Computed values

Crystal, Case, Functional, Remark, Result
a-InGaZnO4 obtained at a quenching rate of 270 K ps⁻¹, "In atom (bonded to 6 O; 2.69 Å from the defect) at an O vacancy (charge +2; the missing O was bonded to 3 In and 1 Ga; nearest metals In at 2.2 Å, In at 2.3 Å, Ga at 2.3 Å, In at 2.7 Å and In at 3.4 Å)", HSE06 on r2SCAN geometries, "such values missed their lab check, which had only other elements; a learned potential made the glass; the structure isn't a minimum in HSE06", C_Q (e²qQ/h) of ¹¹⁵In -158 MHz
Co/Si-terminated CoSi(100) with adsorbed NO, -, r2SCAN+rVV10//rev-vdW-DF2, the same calculation in rev-vdW-DF2 missed its lab check on binding energies; the slab's lower magnetic state isn't used, adsorption free energy in the harmonic approximation at 200 °C and 10 Pa -1.34 eV; adsorption free energy in the harmonic approximation at 300 °C and 10 Pa -1.10 eV; adsorption free energy in the harmonic approximation at 400 °C and 10 Pa -0.87 eV
dissociation of gaseous SbCl3(NH3)⁺ into SbCl2(NH3) and Cl⁺, -, ωB97M-V//ωB97X-D3(BJ), not checked against measurements, E_diss at 0 K 7.29 eV
4H-SiC, "Mo_C defect, 4H polytype, hexagonal (h) C site, neutral, Mo relaxed off the site, like an interstitial beside a vacancy", r2SCAN, -, smallest eigenvalue of the on-site force-constant matrix of Mo 20.4 eV/Å²; Mo self-force constant in the principal direction of intermediate stiffness 32.0 eV/Å²; on-site spring constant k_max of molybdenum in the direction of greatest stiffness 41.1 eV/Å²
the reaction SiCH2CHCH2* → CH2CHCH2* + Si* on Si-terminated CoSi2(111), -, harmonic transition-state theory on rev-vdW-DF2, this method missed its lab check on barriers, "base-10 logarithm of the forward reaction rate constant in s⁻¹ at 200 °C 7.0; base-10 logarithm of the forward reaction rate constant in s⁻¹ at 300 °C 8.0; base-10 logarithm of the forward reaction rate constant in s⁻¹ at 400 °C 8.6; log10 of the reverse rate coefficient in s⁻¹ per surface site at 300 °C, for unit coverages of the reacting species 9.8"
Ni/Si-terminated NiSi(010) slab with F substituted for one of its top-layer Si atoms, "axes b < a < c, F relaxes off the site", rev-vdW-DF2, "this method missed its lab check on pure metals; metastable, as the impurity lies lower away from the site", "E_sub (F from HF(g) − ½H2(g), Si to Si(s)) 0.34 eV; E_segr from a like site at 5.0 Å depth to this site (negative if exothermic) -2.37 eV"
the B20 CoSi(001) / 7 atomic planes of Ti-terminated rock-salt TiN(111) / B20 CoSi(001) junction, "listed from the bottom up, matched at 5:12:5 surface cells, strained by up to 2.4%, each crystal's close-packed rows turned from the last one's by 7° then 7°", PBEsol + Landauer transport, "the same calculation in r2SCAN missed its lab check on sharp joins of pure metals; an idealized interface; may not be converged; sensitive to the cell, as the crystal has few channels; its magnetic state is unsure", "specific resistance 44.6 fΩ m²; ⟨R⟩, average electron reflection probability 76.5 %; conductance per area from the Landauer formula 0.01716 ×10¹⁵ S/m²"
the reaction Al(C2H5)2F* → Al(C2H5)F* + C2H5* on Al/Rh-terminated RhAl(110), -, optB88-vdW//rev-vdW-DF2, the same calculation in rev-vdW-DF2 missed its lab check, forward activation barrier from the adsorbed reactant 0.19 eV; transition-state energy relative to the gas-phase reactant -1.70 eV
HF2⁻-induced splitting of Si(CH3)2(NH2)-NHSiH3 (SiCN model cluster) at its Si–N bond under aqueous conditions, "3 further explicit waters, etchant at 1 mol/L, associative path", PBE0-D3(BJ)/SMD//B3LYP-D4, "this method missed its lab check; the change with temperature is unreliable; probably overstates the barrier, as another protonated group would leave first; ωB97M-V's Si-N barriers are far below those from measured etch rates", log10 of the Eyring rate constant per bond (s⁻¹) at 80 °C and 1 M etchant 1.5
α-Al2O3, "Ni_i defect, in its lowest form at each charge", HSE06, the supercell may bias an open shell's anisotropy; not checked against measurements, "lowest of the three principal elastic dipole components, charge +1, Fermi level pinned to the VBM (positive = lattice dilation) 9.1 eV; elastic dipole tensor, middle principal component, q = +1, E_F at VBM, positive if the defect expands the lattice 12.4 eV; P_max(q = +1, E_F = E_VBM), largest eigenvalue of the elastic dipole tensor (positive = expansion) 27.8 eV"
neutral Fe atom interacting with a neutral Sn atom in vacuum, "lowest electronic state found, spin-unrestricted", scalar-relativistic r2SCAN, -, excess of α over β electrons at an interatomic distance of 0.8 Å 2; excess of α over β electrons at an interatomic distance of 0.9 Å 2; excess of α over β electrons at an interatomic distance of 1 Å 4; excess of α over β electrons at an interatomic distance of 1.1 Å 2; excess of α over β electrons at an interatomic distance of 1.2 Å 0.00; excess of α over β electrons at an interatomic distance of 1.3 Å 0.00
gaseous MgH(NEtMe), name: (ethylmethylamido)hydridomagnesium, B2GP-PLYP-D3(BJ)//ωB97X-D3(BJ), not checked against measurements, IE_v 7.44 eV; first adiabatic ionization energy 7.17 eV; adiabatic electron affinity EA_ad 0.15 eV; first VDE of the corresponding monoanion 0.83 eV
supported Sb_3 cluster on bare β-phase Mo2N(001), lowest flat-lying form, PBEsol, -, "shortest Sb-Sb bond length in the cluster 3.39 Å; shortest interatomic distance to N in the surface 2.35 Å; total Bader charge of the cluster -0.43 e; cluster-projected net spin moment, Hirshfeld scheme 0.0 μB; adhesion energy relative to the free cluster frozen in its supported geometry (positive = bound) 10.28 eV"
a-Si3N4 with 4.3 NH2/nm² and 4.3 NH/nm², "reaction N-H* + hexyne → N-(hexyne·H)* (hexyne = 3-hexyne), 1.16 nm² cell, gas at 10 Pa", transition-state theory on ωB97M-V//r2SCAN+rVV10, r2SCAN+rVV10 missed its lab check on sticking probabilities; its edge-sharing tetrahedra may be unusually reactive; one patch of a glass that a learned potential made; the slab has a lower form, "base-10 logarithm of the per-site net rate in s⁻¹ at 150 °C, assuming no competing reactions -18.3; base-10 logarithm of the per-site net rate in s⁻¹ at 250 °C, assuming no competing reactions -15.1; base-10 logarithm of the per-site net rate in s⁻¹ at 350 °C, assuming no competing reactions -12.9; base-10 logarithm of the per-site net rate in s⁻¹ at 450 °C, assuming no competing reactions -11.3"
m-HfO2, "N_O defect, charge +4, at a 3-fold site of O, C1 symmetry", r2SCAN, -, mean N–O distance (defect N to 2 O neighbours) 1.365 Å; net μ_spin 1 μB
8-formula-unit anatase TiO2 cell containing 1 B_Ti and 1 F_O, "lowest arrangement found, stress-free, space group P1, the ideal anatase cell's axes a ≤ b, single domain at 0 K and fixed strain", LDA, "the same calculation in r2SCAN+rVV10 missed its lab check; the cell is polar, so this may be a frozen ferroelectric's response", mean static dielectric constant ε_0 33.6; zero-frequency relative permittivity along a 42.9; static permittivity in the b direction 33.9; static dielectric constant along c 24.0